{"compound": "CeAm2N3", "space_group": "Immm", "method": "r²SCAN", "mean Bader basin volume (Ce) [Å³]": 17.3, "mean Bader basin volume (Am) [Å³]": 18.5, "mean Bader basin volume (N) [Å³]": 13.8}
{"compound": "Fe3Pd3Pt2", "space_group": "Pmmm", "method": "r²SCAN", "bulk modulus [GPa]": 200}